Simulation summary

1. bare α-quartz SiO2(0001), closed by siloxane bridges, band of the N-C stretch of CH3 bonded to N (mixed with the C-C stretch of CH3 bonded to C; rock of CH3 bonded to C; 4 modes per cell) at the reacting site after the step Hf(NEtMe)4 → Hf(NEtMe)3* + NEtMe*, cell area 1.4 nm²: r²SCAN+rVV10 (remark: such values missed their lab check in r2SCAN+rVV10; the product may have lower forms) harmonic frequency ω of the band's lowest-frequency mode 992 cm^-1, harmonic wave number of the uppermost mode in the band 1014 cm^-1
2. (OH + H)/Si(100)-(2×1) with one pair on every dimer and all pairs oriented alike along the row, band of the bend of OH bonded to Si (mixed with the motion of the slab's own bonds; 4 modes per cell), cell area 1.2 nm²: r²SCAN+rVV10 harmonic frequency ω of the band's lowest-frequency mode 890 cm^-1, harmonic wave number of the uppermost mode in the band 915 cm^-1